DFT results

crystal  functional  remark  result
HfSiO₄/crystalline Mo₃Al interface, with 2 O/nm² at the interface  r2SCAN meta-GGA  a learned potential made the glass; this method failed its lab check  effective work function of the metal on the dielectric 4.344 eV
ReZr on amorphous SiO2  r2SCAN meta-GGA  a learned potential made the glass  effective work function of the metal on the dielectric 3.651 eV; work function of the separated electrode 3.170 eV
ZrO₂/crystalline TaZrC₂ interface, with 7 O/nm² at the interface  r2SCAN meta-GGA  a learned potential made the glass; this method failed its lab check  effective work function of the metal on the dielectric 3.630 eV
ZrO₂/crystalline TaTi interface, with 2 O/nm² at the interface  r2SCAN meta-GGA  a learned potential made the glass; this method failed its lab check  effective work function of the metal on the dielectric 3.588 eV
crystalline TiWN2 on amorphous ZrO2  r2SCAN meta-GGA  a learned potential made the glass; this method failed its lab check  effective work function of the metal on the dielectric 3.822 eV
ZrO₂/InOs interface  r2SCAN meta-GGA  a learned potential made the glass; this method failed a lab check: effective work function on HfO₂  effective work function of the metal on the dielectric 3.983 eV
HfO₂/crystalline W₃AlN₄ interface, with 2 O/nm² at the interface  r2SCAN meta-GGA  a learned potential made the glass; this method failed its lab check  effective work function of the metal on the dielectric 5.031 eV
Al₂O₃/TiY interface  r2SCAN meta-GGA  a learned potential made the glass; this method failed a lab check: effective work function on HfO₂  effective work function of the metal on the dielectric 3.428 eV
ZrO₂/Y₃Tl interface  r2SCAN meta-GGA  a learned potential made the glass; this method failed a lab check: effective work function on HfO₂  effective work function of the metal on the dielectric 3.584 eV
Al₂O₃/crystalline TaVN₂ interface  r2SCAN meta-GGA  a learned potential made the glass; this method failed its lab check  effective work function of the metal on the dielectric 3.004 eV
crystalline Hf3TiC4 on amorphous ZrO2 with 2 O/nm² between them  r2SCAN meta-GGA  a learned potential made the glass; this method failed its lab check  effective work function of the metal on the dielectric 3.364 eV
HfO₂/crystalline Ta₃MoN₄ interface, with 4.5 O/nm² at the interface  r2SCAN meta-GGA  a learned potential made the glass; this method failed its lab check  effective work function of the metal on the dielectric 4.576 eV
HfO₂/VZr interface  r2SCAN meta-GGA  a learned potential made the glass; this method failed a lab check: effective work function on HfO₂  effective work function of the metal on the dielectric 3.498 eV
Al₂O₃/crystalline MoTiN₂ interface, with 4.5 O/nm² at the interface  r2SCAN meta-GGA  a learned potential made the glass; this method failed its lab check  effective work function of the metal on the dielectric 5.504 eV
SiO₂/Mg₃Ta interface  r2SCAN meta-GGA  a learned potential made the glass  effective work function of the metal on the dielectric 3.282 eV; work function of the separated electrode 3.406 eV
HfO₂/Pb₃Pd interface  r2SCAN meta-GGA  a learned potential made the glass; this method failed a lab check: effective work function on HfO₂  effective work function of the metal on the dielectric 4.233 eV